Calculated properties

A substitutional Ga impurity at the Sn site (GaSn) in CdSnS2 [P4/mmm, #123] (1 in 8) was studied in SCAN, where its DOS near EF (about ±0.4 eV) equals 0.161 states/eV per atom. Within r2SCAN, a substitutional Ag impurity at the Rh site (AgRh) (11-fold site) in ScRh6P4 [P-6, #174] (1 in 18) is found to have a DOS near EF (about ±0.4 eV) of 0.414 states/eV per atom.